We ran HSE on Ga2S2Te (I41md, tetragonal) and found that its ΔHf is -0.68 eV atom⁻¹.
We ran PET-MAD-S 1.6+D3(BJ) (machine-learned potential) on RbLi2F3 (I4/mmm, tetragonal) and found that its ΔHf is -3.13 eV atom⁻¹.
We ran rVV10 on ZrMo3Se2Te6 (P3m1) and found that its ΔHf is -0.39 eV atom⁻¹.
We ran PET-MAD-S 1.6 (machine-learned potential) on Hg4STe3 (Pmm2, orthorhombic) and found that its ΔHf is -0.20 eV atom⁻¹.